Calculated properties

K2NiF4-type AlNdCaO$_{4}$ [I4mm] by HSE06 => ion-clamped dielectric constant 3.76, wavenumber of the lowest optical phonon at the Γ point 139 1/cm, highest Γ-point phonon frequency including LO–TO splitting 815 1/cm
Al$_{17}$O$_{21}$N$_{3}$ [P1] by r²SCANh => ion-clamped dielectric constant 3.11, wavenumber of the lowest optical phonon at the Γ point 174 1/cm, highest Γ-point phonon frequency including LO–TO splitting 997 1/cm
Zn$_{2}$CdTe$_{3}$ [Cc] by HSEsol => ion-clamped dielectric constant 7.40, wavenumber of the lowest optical phonon at the Γ point 37 1/cm, highest Γ-point phonon frequency including LO–TO splitting 203 1/cm
Zr$_{3}$GeO$_{8}$ [I$\bar{4}$2m] by r2SCAN => ion-clamped dielectric constant 4.79, wavenumber of the lowest optical phonon at the Γ point 134 1/cm, highest Γ-point phonon frequency including LO–TO splitting 792 1/cm, average polar-mode frequency ⟨ω⟩ 196 1/cm
Ti$_{2}$BaO$_{5}$ [Pnma] by r²SCANh => ion-clamped dielectric constant 4.16, wavenumber of the lowest optical phonon at the Γ point 69 1/cm, highest Γ-point phonon frequency including LO–TO splitting 931 1/cm
Nd3FeO6 [Cmc21] by HSE06, on the structure from r²SCAN => ion-clamped dielectric constant 4.02
AsSe$_{2}$ [C2] by r²SCANh => ion-clamped dielectric constant 7.02, wavenumber of the lowest optical phonon at the Γ point 19 1/cm, highest Γ-point phonon frequency including LO–TO splitting 290 1/cm
V$_{3}$TiO$_{9}$ [C2/m] by HSE06, on the structure from r²SCAN+U => ion-clamped dielectric constant 5.90
LiNaO$_{2}$ [P6$_{3}$/mmc] by r²SCANh => ion-clamped dielectric constant 2.42, wavenumber of the lowest optical phonon at the Γ point 104 1/cm, highest Γ-point phonon frequency including LO–TO splitting 908 1/cm
GaZn$_{2}$CuTe$_{4}$ [I$\bar{4}$2m] by r²SCANh => ion-clamped dielectric constant 8.48, wavenumber of the lowest optical phonon at the Γ point 59 1/cm, highest Γ-point phonon frequency including LO–TO splitting 218 1/cm
hexagonal La$_{2}$O$_{3}$ [P$\bar{3}$m1] by r²SCANh => ion-clamped dielectric constant 4.24, wavenumber of the lowest optical phonon at the Γ point 103 1/cm, highest Γ-point phonon frequency including LO–TO splitting 569 1/cm; vs experimental value: electronic permittivity = 4 (refractive index squared)
bismutocolumbite (NbBiO$_{4}$) by r²SCANh => ion-clamped dielectric constant 5.21, wavenumber of the lowest optical phonon at the Γ point 22 1/cm, highest Γ-point phonon frequency including LO–TO splitting 902 1/cm
V$_{4}$CrFe$_{3}$O$_{16}$ [P2/m] by HSE06, on the structure from r²SCAN+U => ion-clamped dielectric constant 4.71
Mg2Ge3O8 [C2/m] by HSE06 => ion-clamped dielectric constant 3.18, wavenumber of the lowest optical phonon at the Γ point 179 1/cm, highest Γ-point phonon frequency including LO–TO splitting 793 1/cm
Ga$_{2}$La$_{4}$O$_{9}$ [P2$_{1}$/c] by HSE06 => ion-clamped dielectric constant 3.51, wavenumber of the lowest optical phonon at the Γ point 65 1/cm, highest Γ-point phonon frequency including LO–TO splitting 774 1/cm
LiHgPO4 [Pnma] by r²SCANh => ion-clamped dielectric constant 3.22, wavenumber of the lowest optical phonon at the Γ point -115 1/cm, highest Γ-point phonon frequency including LO–TO splitting 1153 1/cm
Ti$_{2}$AlO$_{5}$ [Cmcm] by HSE06, on the structure from r²SCAN+U => ion-clamped dielectric constant 38.80
Sn$_{3}$SrO$_{4}$ [P$\bar{6}$2c] by HSEsol => ion-clamped dielectric constant 5.74, wavenumber of the lowest optical phonon at the Γ point -98 1/cm, highest Γ-point phonon frequency including LO–TO splitting 672 1/cm
Mg$_{2}$GeO$_{4}$ [Fd$\bar{3}$m] by r2SCAN => ion-clamped dielectric constant 3.17, lowest optical phonon frequency 212 1/cm, highest Γ-point phonon frequency including LO–TO splitting 807 1/cm, dielectric factor 1/ε∞ − 1/ε0 in the Fröhlich coupling 0.191
Ta$_{2}$Mn$_{4}$O$_{9}$ [P$\bar{3}$c1] by HSE06, on the structure from r²SCAN+U => ion-clamped dielectric constant 4.28
ε-VO(PO4) [Cc] by r2SCAN => ion-clamped dielectric constant 4.25, wavenumber of the lowest optical phonon at the Γ point 107 1/cm, highest Γ-point phonon frequency including LO–TO splitting 1202 1/cm, average polar-mode frequency ⟨ω⟩ 347 1/cm
rhombohedral GaLaO$_{3}$ [R$\bar{3}$c] by r2SCAN => ion-clamped dielectric constant 4.64, wavenumber of the lowest optical phonon at the Γ point 49 1/cm, highest Γ-point phonon frequency including LO–TO splitting 712 1/cm, average polar-mode frequency ⟨ω⟩ 159 1/cm
Pr$_{2}$PbSe$_{4}$ [I$\bar{4}$2d] by r2SCAN => ion-clamped dielectric constant 10.21
Sr$_{6}$CaHfB$_{6}$O$_{18}$ [R$\bar{3}$] by r²SCANh => ion-clamped dielectric constant 2.95, wavenumber of the lowest optical phonon at the Γ point 82 1/cm, highest Γ-point phonon frequency including LO–TO splitting 1396 1/cm